| Compound | Space group | Functional | Formation energy [eV/atom] |
|---|---|---|---|
| Cu₂LaSrP₂ | P-3m1, no. 164 | rSCAN | -1.04 |
| HgCdZnO₃ | P1, no. 1 | r²SCAN | -1.00 |
| AlGaAu₂Se₄ | I-42m, no. 121 | rMS-RPBEl | -0.29 |
| PtTiTe₄ | P-3m1, no. 164 | vdW-DF2 | -0.48 |
| Zn₂RhCoHf₈ | I4/mmm, no. 139 | GGA-PBEsol | -0.31 |
| BaTlO6I | P312 | SevenNet-0 (machine-learned potential) | -1.18 |
| ordered Zr₃Ga₀.₅Al₀.₅ | P-6m2, no. 187 | PET-OMat-S (machine-learned potential) | -0.29 |
| Zn₂MgCdTe₄ | I-4, no. 82 | PET-OMat-S (machine-learned potential) | -0.57 |